Computed values

When a surface Ti atom (bonded to 8 Si, and to Cl of the adsorbate; level with the adsorbate-free surface's top heavy atom; one of 3 alike) beside reacted SiCl4 (split into Cl3Si (on Si and Ti) and Cl (on Ti)) on clean (001) face of TiSi₂ in the C54 structure (at a coverage of 0.64/nm²) is calculated with RPBE ΔSCF on r2SCAN+rVV10 geometries (remark: its lab check passed, but had no case like this; the thin slab distorts; the surface is metastable, as it has a lower form; its calibration, in a metal, may not carry over; other products may be lower), the Ti 2p3/2 binding energy (referenced to the Fermi level, calibrated to one measured line) is 453.87 eV.
We ran r2SCAN ΔSCF on r2SCAN+rVV10 geometries on a surface Ti atom (bonded to 5 N, and to C of the adsorbate; level with the adsorbate-free surface's top heavy atom; one of 2 alike) beside intact adsorbed hexafluorobutadiene on bare TiN(100) (coverage 0.86 per nm²) (remark: its lab check passed, but had no case like this; partly dissociated, with a bond stretched by over 18%; its calibration, in a metal, may not carry over; at best metastable, as a reacted form is lower) and found that its Ti 2p3/2 binding energy (referenced to the Fermi level, calibrated to one measured line) is 454.92 eV.